Formula  Space group  Case  Functional  Result
VPdSi  Pnma  (001) surface  DFT (r2SCAN)  work function φ 4.18 eV
Mn<sub>5</sub>GeB<sub>2</sub>  I4/mcm  -  DFT (r2SCAN)  compression modulus 127 GPa
Ta3CoB4  I41/amd  -  DFT (r2SCAN)  mean atomic volume 10.3 Å^3/atom
WAlO<sub>2</sub>Cl<sub>4</sub>  C2/m  -  r2SCAN+U+rVV10  site magnetic moment (max.) 0.37 μ_B; μ_0M_s 0.00 T; E(lowest non-FM order) − E(FM) -70 meV per magnetic atom
Ga4AlAs5  I-4  light: sun, lifetime: 1, gap: HSE06, bands: semilocal  AMSET (on r2SCAN's bands)  electron drift mobility in the PV cell 4366.4 cm2/V·s; μ<sub>h</sub> in the photovoltaic cell 289.6 cm2/V·s
Pd<sub>3</sub>Ca  P6<sub>3</sub>/mmc  -  DFT (r2SCAN)  compression modulus 103 GPa
CoFe<sub>3</sub>Li<sub>4</sub>As<sub>4</sub>  P-42m  -  DFT (r2SCAN)  formation energy -0.40 eV atom⁻¹
Mn<sub>3</sub>Te<sub>2</sub>Cl<sub>4</sub>  P2<sub>1</sub>/c  -  r2SCAN+rVV10  crystal density 4.20 g cm⁻³; decomposition energy (negative if stable) 77 meV per atom; cohesive energy (E<sub>coh</sub>) 3.47 eV atom⁻¹
(100)-oriented Fe<sub>2</sub>SrO<sub>4</sub> surface  P2<sub>1</sub>  -  r2SCAN+U  ionization energy 4.74 eV
MoMn<sub>2</sub>F<sub>7</sub>  C222<sub>1</sub>  -  hybrid DFT (HSE06)  computed energy gap 3.85 eV
MoGaSbSe<sub>5</sub>  P-1  without spin polarization  r2SCAN+rVV10  formation energy -0.56 eV atom⁻¹
CsCuF2  Pa-3  -  r2SCAN+U  total magnetic moment per atom 0.00 Bohr magnetons per atom